BiMgF7 (Imma); r2SCAN meta-GGA; mass density: 4.16 g/cm3; crystal binding energy relative to isolated atoms: 3.71 eV atom⁻¹
NaPrTc2O6 (R32); r2SCAN meta-GGA; mass density: 6.39 g/cm3; energy relative to competing phases: 10 meV/atom
Bi2VO5 (I4mm); r2SCAN+U; mass density: 8.06 g/cm3; energy relative to competing phases: 60 meV/atom
LiNi2O4 (P2/m); r2SCAN meta-GGA; mass density: 4.74 g/cm3; energy relative to competing phases: 45 meV/atom; crystal binding energy relative to isolated atoms: 4.48 eV atom⁻¹
MnF4 (P-421m); r2SCAN+U; mass density: 3.70 g/cm3; energy relative to competing phases: 16 meV/atom
ZrIr (P63/mmc); DFT (PBE); mass density: 11.68 g/cm3; energy relative to competing phases: 113 meV/atom; crystal binding energy relative to isolated atoms: 7.53 eV atom⁻¹; DOS at E_F: 0.58 per eV per atom
YCuOSe (R-3m); r2SCAN+rVV10; mass density: 6.21 g/cm3; energy relative to competing phases: 54 meV/atom; crystal binding energy relative to isolated atoms: 5.68 eV atom⁻¹
Li2MnCrS4 (Pc); DFT (PBE); mass density: 2.53 g/cm3; energy relative to competing phases: 124 meV/atom; crystal binding energy relative to isolated atoms: 3.77 eV atom⁻¹
Pt2CdZn (P4/mmm); r2SCAN meta-GGA; mass density: 15.06 g/cm3; crystal binding energy relative to isolated atoms: 3.94 eV atom⁻¹; DOS at E_F: 0.24 per eV per atom
NbMoF8 (Cmmm); r2SCAN meta-GGA; mass density: 4.47 g/cm3; crystal binding energy relative to isolated atoms: 4.83 eV atom⁻¹
K2Be3S4 (Ibam), no spin; DFT (PBE); mass density: 2.24 g/cm3; crystal binding energy relative to isolated atoms: 3.93 eV atom⁻¹
Gd2CSe (R-3m); r2SCAN meta-GGA; mass density: 8.04 g/cm3; energy relative to competing phases: -57 meV/atom; crystal binding energy relative to isolated atoms: 5.85 eV atom⁻¹; DOS at E_F: 0.02 per eV per atom
Rb2ScTiCl6 (P-3m1); r2SCAN+U; mass density: 2.88 g/cm3; energy relative to competing phases: 54 meV/atom
H3PO (R3m); r2SCAN+D4; mass density: 1.46 g/cm3; energy relative to competing phases: 130 meV/atom
Li6CCl2 (Immm); r2SCAN meta-GGA; mass density: 1.54 g/cm3; energy relative to competing phases: 183 meV/atom; crystal binding energy relative to isolated atoms: 2.94 eV atom⁻¹
GdWO4Br (C2/m); r2SCAN+rVV10; mass density: 6.33 g/cm3; energy relative to competing phases: 0 meV/atom; crystal binding energy relative to isolated atoms: 6.38 eV atom⁻¹